We ran DFT (r2SCAN) on the (100) surface of HoIn3 (space group Pm-3m) (ending in HoIn over 2 In and, on the other side, ending in 2 In over HoIn) and found that its mean surface excess energy per unit area is 0.88 J/m2 and its average tensile surface stress (τ11 + τ22)/2 is 1.8 N/m.
We ran r2SCAN with HSE06 band edges on As on Si's site in FeSi2 (space group Cmce) (site 16g at 0.13 0.23 0.45, in the growth that favours it most) and found that its E_form (EF at midgap) is 1.03 eV.
We ran hybrid DFT (HSE06) on a (311) slab of monoclinic Nd2HgO4 (space group No. 12) (top layer NdO, then O, from the bulk band edges) (remark: 4f levels left out) and found that its CBM depth below vacuum is 2.00 eV.
When a (100) slab of Heusler Pd2MnSn (top layer half a plane of Pd, then MnSn) is calculated with DFT (r2SCAN), the displacement of surface palladium atoms away from the middle of the slab is -0.28 Å.